Calculated properties

Pd7ScGe2 [I4/mmm] | PBEsol | B0 166 GPa
AgAu2RhSc4 [R-3m] | PBEsol | B0 117 GPa
ZrHfCN [I-4m2] | PET-OMat-S (machine-learned potential) | B0 239 GPa
NbTiZrSb [I4/mmm] | PET-OMat-S (machine-learned potential) | B0 118 GPa
Al4Rh4Ir4CdMg3 [P-43m] | PET-OMat-S (machine-learned potential) | B0 175 GPa
FrLiMgTe2 [I-4m2] | PET-MAD-S 1.6 (machine-learned potential) | B0 19 GPa
ZrSi3S8 [P-3m1] | LDA | B0 46 GPa
Fe2SrNAs [Cmcm] | PET-OMat-S (machine-learned potential) | B0 99 GPa
Zr6In4AlGa [I4/mmm] | r2SCAN | B0 103 GPa
AgCuGa2Te2Se2 [C2] | r2SCAN | B0 56 GPa
Zn2SeTe [I-42d] | Stillinger-Weber (force field) | B0 75 GPa
AlZnCuNi [F-43m] | PET-OMat-S (machine-learned potential) | B0 135 GPa